{"compound": "TiSTe", "space_group": "R-3m", "system": "sheet, 1 layer", "method": "optB88-vdW", "remark": "doubtful: it includes the strain energy of another functional's geometry", "formation energy [eV atom⁻¹]": -1.1}
{"compound": "SrPtGa3", "space_group": "I4mm", "method": "DFT (PBEsol)", "formation energy [eV atom⁻¹]": -0.7}
{"compound": "BaInTaO5", "space_group": "C2/c", "method": "hybrid DFT (HSE06)", "formation energy [eV atom⁻¹]": -2.6}
{"compound": "FeRhS4", "space_group": "P21/c", "method": "DFT (PBEsol)", "formation energy [eV atom⁻¹]": -0.6}
{"compound": "Pt4SeS5Te2", "space_group": "P1", "method": "rVV10", "formation energy [eV atom⁻¹]": -0.4}
{"compound": "SnPt2S6", "space_group": "C2/m", "method": "r2SCAN+D3(BJ)", "formation energy [eV atom⁻¹]": -0.5}
{"compound": "BaMgZn2", "space_group": "R-3m", "method": "DFT (r2SCAN)", "formation energy [eV atom⁻¹]": -0.2}
{"compound": "Fe4PdNi5", "space_group": "Pmmm", "method": "BEEF-vdW", "formation energy [eV atom⁻¹]": -0.1}
{"compound": "Ti2Au3", "space_group": "P4/nmm", "method": "hybrid DFT (HSE06)", "remark": "doubtful: it includes the strain energy of another functional's geometry", "formation energy [eV atom⁻¹]": -0.4}
{"compound": "V2GaC", "space_group": "R-3m", "method": "BLYP", "remark": "doubtful: it includes the strain energy of another functional's geometry", "formation energy [eV atom⁻¹]": -0.4}
{"compound": "NaScGe2O6", "space_group": "C2/c", "method": "DFT (PBEsol)", "formation energy [eV atom⁻¹]": -2.3}
{"compound": "Ag3TeSe2SF", "space_group": "Cm", "method": "DFT (r2SCAN)", "formation energy [eV atom⁻¹]": -0.4}
{"compound": "ScVO3", "space_group": "R-3", "method": "hybrid DFT (HSE06)", "remark": "doubtful: it includes the strain energy of another functional's geometry", "formation energy [eV atom⁻¹]": -3.2}
{"compound": "BaMo3Se3", "space_group": "P63/m", "method": "vdW-DF-cx", "remark": "doubtful: it includes the strain energy of another functional's geometry", "formation energy [eV atom⁻¹]": -0.9}
{"compound": "Ba3PbCu4Te8", "space_group": "I4mm", "method": "DFT (r2SCAN)", "formation energy [eV atom⁻¹]": -0.9}
{"compound": "Zn2SiGeP4", "space_group": "I-4", "method": "hybrid DFT (HSE06)", "formation energy [eV atom⁻¹]": -0.3}
{"compound": "CoNiInSb", "space_group": "P21", "method": "hybrid DFT (HSE06)", "remark": "doubtful: it includes the strain energy of another functional's geometry", "formation energy [eV atom⁻¹]": 0.2}
{"compound": "ZrTiI4", "space_group": "Cm", "method": "r2SCAN+D3(BJ)-ATM+SOC", "remark": "doubtful: it includes the strain energy of another functional's geometry", "formation energy [eV atom⁻¹]": -1.2}
{"compound": "La2ScTe2S2", "space_group": "I4/mmm", "method": "MACE-MPA-0 (machine-learned potential)", "formation energy [eV atom⁻¹]": -1.8}
{"compound": "Ge3Pb5", "space_group": "Fmm2", "method": "LAK", "remark": "doubtful: it includes the strain energy of another functional's geometry", "formation energy [eV atom⁻¹]": 0.2}
{"compound": "Pt2Cu", "space_group": "R-3m", "method": "DFT (r2SCAN)", "formation energy [eV atom⁻¹]": -0.1}
{"compound": "MoBrCl3", "space_group": "C2/m", "method": "r2SCAN+rVV10", "formation energy [eV atom⁻¹]": -1.1}
{"compound": "Ca2PdH4", "space_group": "I4/mmm", "method": "SCAN", "remark": "doubtful: it includes the strain energy of another functional's geometry", "formation energy [eV atom⁻¹]": -0.7}
{"compound": "CaRhNiSi2", "space_group": "I-4m2", "method": "DFT (r2SCAN)", "formation energy [eV atom⁻¹]": -0.8}
{"compound": "ScNiCu", "space_group": "Cmcm", "method": "hybrid DFT (HSE06)", "remark": "doubtful: it includes the strain energy of another functional's geometry", "formation energy [eV atom⁻¹]": -0.4}
{"compound": "TiIrGa5", "space_group": "P4/mmm", "method": "DFT (PBEsol)", "formation energy [eV atom⁻¹]": -0.4}
{"compound": "Co3NiB4", "space_group": "Pm", "method": "DFT (r2SCAN)", "formation energy [eV atom⁻¹]": -0.3}
{"compound": "V3Al", "space_group": "Cmmm", "method": "PET-MAD-S 1.6 (machine-learned potential)", "formation energy [eV atom⁻¹]": -0.1}
{"compound": "BePbSb2", "space_group": "I-42d", "method": "PET-OMAD-S (machine-learned potential)", "formation energy [eV atom⁻¹]": 0.1}
{"compound": "SrCaMgPBi", "space_group": "Cmc21", "method": "hybrid DFT (HSE06)", "formation energy [eV atom⁻¹]": -1.0}
{"compound": "Zr2VCo2Cu", "space_group": "C2/m", "method": "DFT (PBEsol)", "formation energy [eV atom⁻¹]": -0.2}
{"compound": "Mg2Rh5B4", "space_group": "Fmmm", "method": "AM05", "remark": "doubtful: it includes the strain energy of another functional's geometry", "formation energy [eV atom⁻¹]": -0.4}